{"formula": "CuO4Pt3", "sg": "Cmmm, #65", "xc": "r2SCAN meta-GGA", "remark": "the magnetic order is undecided", "largest atomic moment [μB]": 0.43, "magnetisation [T]": 0.06, "size of the spin polarisation at Fermi level [%]": 69, "lead of parallel spins over the best other order [meV per magnetic atom]": 3}
{"formula": "Ba3BiO5", "sg": "P21, #4", "case": "neutral Ba vacancy", "xc": "r2SCAN+rVV10", "change of the net moment by a vacancy [μB]": 0.00}
{"formula": "Bi2Zr9N6", "sg": "P-31m", "xc": "r2SCAN meta-GGA", "formation energy [eV per atom]": -1.33}
{"formula": "Ag9Au17Sb", "sg": "Imm2, #44", "xc": "r2SCAN meta-GGA", "formation energy [eV per atom]": -0.04}
{"formula": "(010) Ag2Br2CuSe surface", "sg": "Imm2, #44", "case": "slab: large", "xc": "RPBE", "remark": "relaxed again to a b axis 10% longer than its try's", "adsorption energy of O by RPBE [eV]": 2.22, "adsorption energy of OOH by RPBE [eV]": 4.52, "adsorption energy of O less that of OOH by RPBE [eV]": -2.30}
{"formula": "As2Se5Sr6Zn2", "sg": "R-3m, #166", "case": "neutral Se vacancy", "xc": "r2SCAN+rVV10", "change of the net moment by a vacancy [μB]": 0.25}
{"formula": "WMoC", "sg": "P31m", "xc": "r2SCAN meta-GGA", "density [g/cm³]": 12.97, "energy above competing phases [meV/atom]": 66, "cohesive energy [eV/atom]": 7.13, "states at Fermi level [per eV per atom]": 0.58}
{"formula": "La2Sn2O7", "sg": "Fd-3m", "xc": "G0W0 from r2SCAN (with r2SCAN's spin-orbit coupling added)", "calculated least direct gap by G0W0 with spin-orbit coupling [eV]": 4.90, "calculated excess of the least direct gap over the band gap by G0W0 with spin-orbit coupling [eV]": 0.00}
{"formula": "(30-31) Pd5Sr surface", "sg": "P6/mmm, #191", "xc": "r2SCAN meta-GGA", "work function [eV]": 4.04}
{"formula": "(001) Ba2LiMg4O24P4TlW2 surface", "sg": "C2, #5", "xc": "r2SCAN+rVV10", "semilocal electron affinity [eV]": 6.79, "semilocal ionisation energy [eV]": 9.30}
{"formula": "(111) In4Pt2Sc5 surface", "sg": "Pbam, #55", "xc": "r2SCAN meta-GGA", "surface energy [J/m²]": 1.41}
{"formula": "Pb16Zr3Ti12TeO48", "sg": "I4mm", "xc": "r2SCANh", "density [g/cm³]": 7.70}
{"formula": "Ba3O9Pt2Zr", "sg": "P63/mmc, #194", "xc": "HSE06 hybrid DFT", "calculated band gap [eV]": 3.69}
{"formula": "Be2KLaSi2", "sg": "P-3m1, #164", "xc": "r2SCAN meta-GGA", "bulk modulus [GPa]": 47}
{"formula": "O28PtTi13", "sg": "C2, #5", "xc": "r2SCAN+U", "magnetic moment [μB per atom]": 0.00}
{"formula": "Cr2N6Sr5", "sg": "C2/c, #15", "xc": "HSE06 hybrid DFT", "calculated band gap [eV]": 1.43}
{"formula": "CaAg5Al7", "sg": "Imm2", "xc": "r2SCAN meta-GGA", "density [g/cm³]": 5.55, "energy above competing phases [meV/atom]": 13, "cohesive energy [eV/atom]": 3.35, "states at Fermi level [per eV per atom]": 0.24}
{"formula": "GeLa2Pt", "sg": "P21/m, #11", "case": "N at an interstitial site", "xc": "r2SCAN meta-GGA", "change of the cell's net moment with one N atom added [μB]": 0.00}
{"formula": "GeMg11S4Se8", "sg": "R-3m, #166", "xc": "r2SCAN meta-GGA", "shear modulus [GPa]": 43, "Young's modulus [GPa]": 106}
{"formula": "PdPt5", "sg": "P4/mmm, #123", "xc": "r2SCAN meta-GGA", "bulk modulus [GPa]": 248}
{"formula": "Ac2AsKTe2", "sg": "P-3m1, #164", "xc": "r2SCAN+rVV10", "volume [Å³ per atom]": 37.9}
{"formula": "double perovskite Ba2MgWO6", "sg": "Fm-3m", "xc": "HSE06 hybrid DFT", "calculated least direct gap [eV]": 4.39, "calculated band gap with spin-orbit coupling [eV]": 4.32}
{"formula": "(010) CdCu2GeS3Te surface", "sg": "Cm, #8", "xc": "r2SCAN meta-GGA", "surface energy [J/m²]": 0.47}
{"formula": "Ca3Lu8O16Sr", "sg": "P-4m2, #115", "xc": "r2SCAN meta-GGA", "shear modulus [GPa]": 49, "Young's modulus [GPa]": 130}
{"formula": "BaBe4N12Sr9Ti2", "sg": "P21/m, #11", "xc": "r2SCAN meta-GGA", "density [g/cm³]": 4.34, "energy above competing phases [meV/atom]": 23, "cohesive energy [eV/atom]": 4.72}
{"formula": "ordered Ba0.5Sr0.5O2", "sg": "P-1, #2", "xc": "r2SCAN meta-GGA", "magnetic moment [μB per atom]": 0.00}
{"formula": "N5O3RaTi5Zr", "sg": "I4/mmm, #139", "xc": "r2SCAN meta-GGA", "magnetic moment [μB per atom]": 0.00}
{"formula": "PbMg7S8", "sg": "F-43m", "case": "(110) surface", "xc": "r2SCAN meta-GGA", "surface energy [J/m²]": 0.46}
{"formula": "(130) NiOV3 surface", "sg": "Cmcm, #63", "case": "treated as non-magnetic", "xc": "r2SCAN meta-GGA", "surface energy [J/m²]": 1.71}
{"formula": "Pd4Te", "sg": "Fdd2", "xc": "r2SCAN meta-GGA", "formation energy [eV per atom]": -0.19}
{"formula": "AlB2W2", "sg": "I-4m2, #119", "xc": "r2SCAN meta-GGA", "volume [Å³ per atom]": 11.1}
{"formula": "Ho3LiSe4", "sg": "I4/mmm, #139", "xc": "r2SCAN meta-GGA", "volume [Å³ per atom]": 22.8}